{"compound": "Ga3Cu3Te4Se2", "space_group": "C2", "method": "r2SCAN+rVV10", "net spin moment [μB per atom]": 0.0}
{"compound": "Ni10YLa", "space_group": "Pmmm", "method": "r2SCAN", "net spin moment [μB per atom]": 0.3}
{"compound": "V2UO6", "space_group": "P-31m", "method": "r2SCAN", "net spin moment [μB per atom]": 0.4}
{"compound": "Sn2Pd2Ca3", "space_group": "Pbcm", "method": "r2SCANh", "net spin moment [μB per atom]": 0.0}
{"compound": "Ba2NCl", "space_group": "R-3m", "method": "r2SCAN+rVV10", "net spin moment [μB per atom]": 0.0}
{"compound": "Zn7CaO8", "space_group": "Cm", "method": "HSE06", "net spin moment [μB per atom]": 0.0}
{"compound": "Ga2Ca3N4", "space_group": "C2/c", "method": "HSE06", "net spin moment [μB per atom]": 0.0}
{"compound": "IrZnIn", "space_group": "Pnma", "method": "r2SCAN", "net spin moment [μB per atom]": 0.0}
{"compound": "SnIn2ZnP4", "space_group": "I-4", "method": "r2SCAN", "net spin moment [μB per atom]": 0.0}
{"compound": "ScZrNi2Sn2", "space_group": "R3m", "method": "r2SCAN+rVV10", "net spin moment [μB per atom]": 0.0}
{"compound": "SnNi15Fe4", "space_group": "P4/mmm", "method": "r2SCAN", "remark": "the magnetic order is undecided", "net spin moment [μB per atom]": 1.1}
{"compound": "Ga2Sr3N4", "space_group": "Pnna", "method": "HSE06", "net spin moment [μB per atom]": 0.0}
{"compound": "CsAlO2", "space_group": "Fd-3m", "method": "HSE06", "net spin moment [μB per atom]": 0.0}
{"compound": "ThCoCl", "space_group": "R-3m", "method": "r2SCAN+rVV10", "net spin moment [μB per atom]": 0.0}
{"compound": "Li2HfTeO6", "space_group": "R3", "method": "r2SCAN+rVV10", "net spin moment [μB per atom]": 0.0}
{"compound": "SnAl2Au2", "space_group": "P-3m1", "method": "r2SCAN", "net spin moment [μB per atom]": 0.0}
{"compound": "SmNiSi3", "space_group": "I4mm", "method": "r2SCAN", "remark": "4f moments left out", "net spin moment [μB per atom]": 0.0}
{"compound": "zirconium vanadate", "space_group": "Pa-3", "method": "HSE06", "net spin moment [μB per atom]": 0.0}
{"compound": "fergusonite samarium niobate", "method": "HSE06", "remark": "4f moments left out", "net spin moment [μB per atom]": 0.0}
{"compound": "W2HfN", "space_group": "P4/nmm", "method": "r2SCAN", "net spin moment [μB per atom]": 0.0}
{"compound": "ZnAu3Ba2", "space_group": "Pmm2", "method": "r2SCAN", "net spin moment [μB per atom]": 0.0}
{"compound": "ordered Sn0.5Ge0.5Se", "space_group": "Pmc2_1", "method": "optB86b-vdW", "net spin moment [μB per atom]": 0.0}
{"compound": "Ga2SeS", "space_group": "P-3m1", "method": "rev-vdW-DF2", "net spin moment [μB per atom]": 0.0}
{"compound": "CoLaAsH", "space_group": "P4/nmm", "method": "r2SCAN", "net spin moment [μB per atom]": 0.0}
{"compound": "TcIn36Te18Se17", "space_group": "P3m1", "method": "r2SCAN", "remark": "the magnetic order is undecided", "net spin moment [μB per atom]": 0.0}
{"compound": "Ga3Ti7Hf3Sb3", "space_group": "P-62m", "method": "r2SCAN+rVV10", "net spin moment [μB per atom]": 0.0}
{"compound": "Zn2CdTe3", "space_group": "Imm2", "method": "r2SCAN", "net spin moment [μB per atom]": 0.0}
{"compound": "VBaO3", "space_group": "Pm-3m", "method": "r2SCAN", "net spin moment [μB per atom]": 0.2}
{"compound": "InNi4Sb", "space_group": "Cmcm", "method": "r2SCAN", "net spin moment [μB per atom]": 0.0}
{"compound": "SrIn2As2", "space_group": "P63/mmc", "method": "HSE06", "net spin moment [μB per atom]": 0.0}
{"compound": "BeSiAsP", "space_group": "I212121", "method": "HSE06", "net spin moment [μB per atom]": 0.0}
{"compound": "Mg3ScO4", "space_group": "Pm-3m", "method": "r2SCAN", "net spin moment [μB per atom]": 0.0}